Simulation summary

xenon (Xe) (space group Im$\bar{3}$m, no. 229)
functional: G0W0+BSE
median energy of the optical transitions: 10.92 eV

Ga$_{4}$Al$_{2}$N$_{5}$P (space group Cm, no. 8), external pressure of 6 GPa
functional: LAK
median energy of the optical transitions: 7.783 eV

ordered Mg$_{0.5}$Hg$_{0.25}$Zn$_{0.25}$Te (space group P3m1, no. 156)
functional: HSE06+BSE
median energy of the optical transitions: 4.043 eV

tin selenide (SnSe) (space group I4/mmm, no. 139), at the lattice parameters of PbSe
functional: r²SCAN+rVV10
median energy of the optical transitions: 2.447 eV

BaSc$_{2}$Te$_{4}$O$_{12}$ (space group P$\bar{1}$, no. 2)
functional: DFT-r2SCAN
median energy of the optical transitions: 7.770 eV

PtTl2F6 (space group P-3m1), +3% uniaxial strain along [1-100]
functional: DFT-r2SCAN
median energy of the optical transitions: 7.170 eV
energy relative to the unstrained cell: 1.151 meV/atom
uniaxial stress, positive in tension: 0.933 GPa

CdSnO3 (space group R-3c), +2% biaxial strain in the (0001) plane, other dimensions held
functional: DFT-r2SCAN
median energy of the optical transitions: 7.878 eV
energy relative to the unstrained cell: 13.57 meV/atom
mean in-plane stress, positive in tension: 8.802 GPa

Pb6S2SeTe3 (space group C2/m), +1.5% biaxial strain in the (001) plane, other dimensions held
functional: DFT-r2SCAN
median energy of the optical transitions: 2.609 eV
energy relative to the unstrained cell: 4.487 meV/atom
mean in-plane stress, positive in tension: 1.530 GPa

BeZrIrAl (space group F$\bar{4}$3m, no. 216)
functional: DFT-HSE06
median energy of the optical transitions: 3.344 eV

cubic bismuth stannate
functional: DFT-PBEsol
median energy of the optical transitions: 5.920 eV

stannite Cu2ZnGeS4 (space group I-42m), +4.5% shear strain between [001] and [100]
functional: DFT-r2SCAN
median energy of the optical transitions: 5.086 eV
energy relative to the unstrained cell: 5.988 meV/atom
shear stress: 2.318 GPa

NaCd$_{2}$InS$_{4}$ (space group Fmm2, no. 42)
functional: MVS
median energy of the optical transitions: 7.087 eV

Pb$_{2}$Li$_{2}$STeF$_{2}$ (space group P4mm, no. 99)
functional: rev-vdW-DF2
median energy of the optical transitions: 4.395 eV
hole mass (harmonic mean over directions): 0.464 m_e

Li$_{4}$CdN$_{2}$ (space group C2/m, no. 12), -2.4% isotropic strain within the (0001) plane
functional: MN15-L
median energy of the optical transitions: 3.743 eV

Pb$_{4}$HgS$_{3}$Se$_{2}$ (space group I4/mmm, no. 139)
functional: DFT-r2SCAN
median energy of the optical transitions: 3.093 eV

Sr2HfPtO6 (space group Fm-3m)
functional: mTASK
median energy of the optical transitions: 8.537 eV

Na$_{2}$CAs$_{2}$ (space group I4/mmm, no. 139)
functional: HSE06+BSE
median energy of the optical transitions: 2.093 eV

CuSiAsS (space group R3m, no. 160)
functional: DFT-PBEsol
median energy of the optical transitions: 3.761 eV

silica (SiO$_{2}$) (space group P6$_{3}$22, no. 182)
functional: DFT-r2SCAN
median energy of the optical transitions: 14.37 eV

ZrSnSi2O8 (space group I-4), +3% biaxial strain in the (001) plane
functional: DFT-r2SCAN
median energy of the optical transitions: 9.726 eV
energy relative to the unstrained cell: 23.84 meV/atom
mean in-plane stress, positive in tension: 12.66 GPa

ordered W$_{0.75}$Mo$_{0.25}$O$_{3}$ (space group I4mm, no. 107), +2.4% axial strain along [100] at fixed cross-section
functional: DFT-PBEsol
median energy of the optical transitions: 4.019 eV
energy relative to the unstrained cell: 11.91 meV/atom
uniaxial stress, positive in tension: 11.43 GPa

PbGe$_{3}$Te$_{4}$ (space group R3m, no. 160), external pressure of 1 GPa
functional: BEEF-vdW
median energy of the optical transitions: 2.153 eV

Bi$_{3}$GaS$_{3}$Te$_{3}$ (space group Pm, no. 6)
functional: rev-vdW-DF2
median energy of the optical transitions: 2.529 eV

YbI2 (space group Pnnm), +5.4% shear strain between [001] and [100]
functional: DFT-r2SCAN
median energy of the optical transitions: 7.329 eV
energy relative to the unstrained cell: 3.286 meV/atom
shear stress: 0.483 GPa

tetragonal SrSnO3 (space group I4/mcm), at 1.5 GPa
functional: DFT-r2SCAN
median energy of the optical transitions: 9.642 eV

ordered Al$_{0.75}$In$_{0.25}$PS$_{3}$Se (space group P1, no. 1)
functional: Hartree-Fock
median energy of the optical transitions: 14.04 eV

columbite-type tin dioxide, uniaxial strain ε = +1.2% along [001]
functional: LAK
median energy of the optical transitions: 10.10 eV

HgBrI (space group Cmc2$_{1}$, no. 36)
functional: HSE06+BSE
median energy of the optical transitions: 5.883 eV

Cu2B2S3Se (space group Pc), +3% uniaxial strain along [100], other dimensions held
functional: DFT-PBEsol
median energy of the optical transitions: 4.870 eV
energy relative to the unstrained cell: 8.164 meV/atom
uniaxial stress, positive in tension: 6.098 GPa

CaAgSb (space group Pnma, no. 62), +1% isotropic strain within the (001) plane
functional: MVS
median energy of the optical transitions: 3.322 eV

C$_{6}$H$_{12}$N$_{2}$O$_{4}$ (space group P$\bar{1}$, no. 2)
functional: rMGGAC
median energy of the optical transitions: 12.74 eV

PdTeO$_{3}$ (space group P2$_{1}$/m, no. 11), -1% isotropic strain within the (001) plane
functional: r²SCAN+rVV10
median energy of the optical transitions: 5.213 eV
energy relative to the unstrained cell: 0.716 meV/atom
mean in-plane stress, positive in tension: -0.559 GPa